Simulation summary

| formula | space group | system | theory | remark | maximum host-atom displacement [angstrom] |
|---|---|---|---|---|---|
| CaTlTeI | R3m | neutral I interstitial, 28-atom cell | r2SCAN+rVV10 | - | 3.026 |
| In6As5Sb | P-1, No. 2 | neutral lithium at an interstitial site, 24-site supercell | DFT (PBEsol) | - | 0.180 |
| Fe3Co4 | I4/mmm, No. 139 | neutral carbon at an interstitial site, 35-site supercell | r2SCAN meta-GGA | - | 0.334 |
| NaYCo4O8 | F-43m, No. 216 | neutral yttrium on the cobalt site, 28-site supercell | DFT (PBEsol) | doubtful: a reported test of magnetic order or of stability may not show what is said of it | 1.262 |
| Mg3Y3CuZnGa | P3, No. 143 | neutral native yttrium interstitial, 27-site supercell | r2SCAN meta-GGA | - | 2.310 |
| Cu2MnSiSe4 | I-42m, No. 121 | neutral lithium at an interstitial site, 32-site supercell | r2SCAN meta-GGA | - | 0.100 |
| PtNi5GeSi5 | Pm, No. 6 | neutral boron at an interstitial site, 24-site supercell | r2SCAN meta-GGA | - | 0.403 |
| ordered CdS0.2Te0.8 | I-4m2, No. 119 | neutral native tellurium interstitial, 30-site supercell | r2SCAN meta-GGA | - | 1.408 |
| hafnium indium carbide MAX phase | - | neutral native carbon interstitial, 32-site supercell | r2SCAN meta-GGA | - | 0.207 |
| ordered AgTe0.5S0.5 | Pc, No. 7 | neutral fluorine at an interstitial site, 32-site supercell | DFT (PBEsol) | - | 1.752 |
| Sr2ScSbO6 | C2/m, No. 12 | neutral lithium at an interstitial site, 30-site supercell | r2SCAN meta-GGA | - | 0.430 |
| ZnGa2SnN4 | I-4, No. 82 | neutral oxygen at an interstitial site, 40-site supercell | r2SCAN meta-GGA | - | 0.562 |
| B6N3P2As | P3m1 | neutral P-on-B antisite (site 5 of 6), 48-atom cell | r2SCAN meta-GGA | - | 0.193 |
| RbIrPoO6 | P312, No. 149 | neutral copper at an interstitial site, 27-site supercell | r2SCAN meta-GGA | - | 0.204 |
| W3Ge | Pm-3n, No. 223 | neutral carbon at an interstitial site, 32-site supercell | r2SCAN meta-GGA | - | 0.380 |
| Sn2GeTe4 | P-1 | neutral Kr interstitial, 35-atom cell | r2SCAN meta-GGA | - | 3.148 |
| ordered In0.375Ga0.625N | Pm, No. 6 | neutral native nitrogen interstitial, 32-site supercell | HSE06 hybrid DFT | - | 0.735 |
| ordered CaMg0.5Zn1.5 | R-3m, No. 166 | neutral native calcium interstitial, 24-site supercell | r2SCAN meta-GGA | - | 1.550 |
| Sr5Zn6 | Cmmm, No. 65 | neutral zinc vacancy defect (site 2 of 3), 33-site supercell | r2SCAN meta-GGA | - | 0.201 |
| Sc2GeSe4 | R3m, No. 160 | neutral lithium at an interstitial site, 28-site supercell | r2SCAN+rVV10 | - | 0.238 |
| ordered GeSb2S0.5Te3.5 | Cm, No. 8 | neutral hydrogen at an interstitial site, 42-site supercell | rVV10 | - | 0.494 |
| ordered Zr0.5Ti0.5CuSi2 | P4mm, No. 99 | neutral native silicon interstitial, 32-site supercell | r2SCAN meta-GGA | - | 0.292 |
| SrPtTeO6 | P312, No. 149 | neutral native strontium interstitial, 27-site supercell | HSE06 hybrid DFT | - | 0.825 |
| TiIr2Ga | I4/mmm | neutral B interstitial, 32-atom cell | r2SCAN meta-GGA | - | 0.412 |
| ordered InTe0.5Se0.5 | P-3m1, No. 164 | neutral native indium interstitial, 32-site supercell | r2SCAN+D3(BJ) | - | 0.311 |
| plutonium(III) oxysulfide | P-3m1, No. 164 | neutral hydrogen at an interstitial site, 30-site supercell | DFT (PBEsol) | - | 0.100 |
| Sc3PtC | Imma, No. 74 | neutral scandium vacancy defect (15-fold site), 30-site supercell | r2SCAN meta-GGA | - | 0.188 |
| Ba2Pd3AgSb4 | P-4m2, No. 115 | neutral native barium interstitial, 30-site supercell | r2SCAN meta-GGA | - | 1.455 |
| LaPdGa5 | P4/mmm, No. 123 | neutral carbon at an interstitial site, 28-site supercell | r2SCAN meta-GGA | - | 0.834 |
| HgZn2SeTe2 | Pm, No. 6 | neutral hydrogen at an interstitial site, 24-site supercell | r2SCAN meta-GGA | - | 1.228 |
| Mg2Zn4S5Se | Cm | neutral Cu interstitial, 36-atom cell | r2SCAN meta-GGA | - | 0.120 |
| ordered Sn0.25Si0.75 | C2/m, No. 12 | neutral native tin interstitial, 32-site supercell | r2SCAN meta-GGA | - | 1.479 |